First-principles data

| crystal | system | functional | remark | optical permittivity along a | optical permittivity along b | optical permittivity along c |
|---|---|---|---|---|---|---|
| perovskite-phase BaTiO3 with Zr occupying 7 of the Ti sites in 8 formula units | single SQS, zero stress, space group P1, pseudocubic axes with a ≤ b ≤ c | GGA-PBEsol | the same calculation in PBEsol on the r2SCAN+rVV10 structure missed its lab check | 5.10 | 5.10 | 5.10 |